Simulation summary

Q: What does scalar-relativistic CCSD(T) give for an isolated pair of neutral Ca and Xe atoms (lowest electronic state found, relative to the separate atoms) (remark: not checked against measurements)?
A: The interaction energy (0.25 Å apart) is 11011.9 eV, the interaction energy (0.35 Å apart) is 4826.1 eV, the interaction energy (0.4 Å apart) is 3399.8 eV, the interaction energy (0.45 Å apart) is 2482.8 eV, the interaction energy (0.5 Å apart) is 1859.3 eV and the interaction energy (0.6 Å apart) is 1060.2 eV.

Task: estimate the r2SCAN meta-GGA result for an interstitial lithium atom neighboring aluminum incorporated on the silicon sublattice (Li_i–Al_Si) in quartz (SiO2) in P3221 (charge state 0, C2 symmetry).
Answer: mean distance from Al to 4 O neighbours (for the defect's Al) 1.737 Å and net spin moment 0 μB

Q: What does transition-state theory on PBEsol with r²SCAN+rVV10's prefactor give for a single adsorbed Cu atom on Cu(111) with Cl coadsorbed at 0.25 ML (remark: not checked against measurements; the added element's arrangement is assumed)?
A: The rate per path of hopping in the easiest direction (25 °C) is 2.3e+08 s⁻¹, the rate per path of hopping in the easiest direction (100 °C) is 1.7e+09 s⁻¹, the rate per path of hopping in the easiest direction (250 °C) is 1.6e+10 s⁻¹ and the rate per path of hopping in the easiest direction (400 °C) is 5.4e+10 s⁻¹.

Task: estimate the r²SCAN+rVV10 result for 1H-WS2 monolayer, free-standing, with one top-side S point vacancy and one Ga atom (at its adsorption site for approach from above, sheet supercell of 80 atoms).
Answer: highest filled level relative to the vacuum (on the atom's side) -5.09 eV and lowest empty level relative to the vacuum (on the atom's side) -4.56 eV

Task: estimate the ωB97M-V//ωB97X-D3(BJ) result for the gas-phase dissociative electron attachment e⁻ + AlH(iBu) → AlH⁻ + iBu (remark: not checked against measurements).
Answer: thermochemical threshold energy at 0 K 1.61 eV

Q: What does ωB97X-D3(BJ) give for the pre-reactive complex of the abstraction In(CH3)3 + OH → In(CH2)(CH3)2 + H2O in the gas phase (doublet state)?
A: The C-H distance (bond that the reaction breaks) is 1.09 Å, the C-H Mayer bond order (bond that the reaction breaks) is 0.95, the O-H distance (bond that the reaction forms) is 2.84 Å and the O-H Mayer bond order (bond that the reaction forms) is 0.00.

Q: What does harmonic transition-state theory on r²SCAN+rVV10//rev-vdW-DF2 give for the surface reaction MoO2Cl(a) → MoO2(a) + Cl(a) on the Si termination of hexagonal MoSi2(10-11) (remark: the same calculation in rev-vdW-DF2 missed its lab check on barriers)?
A: The log10 of the forward rate constant in s⁻¹ (200 °C) is 5.3, the log10 of the forward rate constant in s⁻¹ (300 °C) is 6.6, the log10 of the forward rate constant in s⁻¹ (400 °C) is 7.4 and the log10 of the backward rate constant in s⁻¹ (300 °C, per site at unit coverages) is 6.5.

Q: What does r²SCAN+rVV10 give for the reaction MoO2Cl2 → MoO2Cl* + Cl* at a full inhibitor layer of butylphosphonic acid (bound by BuPO3H2 + OH* → PC4H10O3* + H2O; 3.3 per nm²) on amorphous HfO2 with 6.7×10¹⁴ OH/cm² (1.19 nm² supercell) (remark: an unconfirmed saddle; one patch of a glass that a learned potential made)?
A: The reacting Mo-O distance at the transition state is 2.34 Å, the reacting Cl-Hf distance at the transition state is 3.25 Å and the reacting Mo-Cl distance at the transition state is 2.60 Å.

Q: What does r²SCAN+rVV10 on rescaled rev-vdW-DF2 geometries give for substitutional Br at the Ir site 4.4 Å below the Al/Ir-terminated IrAl(110) surface (remark: the same calculation in rev-vdW-DF2 missed its lab check on pure metals)?
A: The substitution energy (Br taken from gaseous HBr minus ½ H2, Ir returned to solid Ir) is 6.78 eV.

Task: estimate the transition-state theory on r²SCAN+rVV10 result for the reaction Hf(NMe2)4 → C8H23HfN4* + H* (by C-H scission; Hf(NMe2)4 = tetrakis(dimethylamido)hafnium) at a full inhibitor layer of butanal (bound by butanal → C4H7O* + ½ H2; 5.9 per nm²) on Mo (110), bare (supercell area 1.54 nm², p_gas = 10 Pa) (remark: not checked against measurements; a higher saddle may lie on the way; a product has no bond to the surface, and might desorb; with estimated vibrations).
Answer: log10 of the net rate per site in s⁻¹, ignoring competing reactions (150 °C) -33.2, log10 of the net rate per site in s⁻¹, ignoring competing reactions (250 °C) -28.1 and log10 of the net rate per site in s⁻¹, ignoring competing reactions (350 °C) -24.5

Q: What does r2SCAN meta-GGA give for the F-for-O substitution in amorphous In-Ga oxide with 1 In to every 1 Ga (O site with nearest neighbors before doping at 1.89, 1.92, 2.20 Å (Ga) and 2.16 Å (In), E_C − E_F = 0, energies referred to ½F2 and ½O2) (remark: a learned potential made the glass; not checked against measurements; one site in one model)?
A: The formation energy (charge +1) is -1.09 eV.

Task: estimate the ωB97M-V//ωB97X-D3(BJ) result for the gas-phase dissociation HNEt2 → CH3CH2NHCH2 + CH3 (parent molecule: diethylamine) (remark: not checked against measurements).
Answer: bond dissociation energy at 0 K 3.45 eV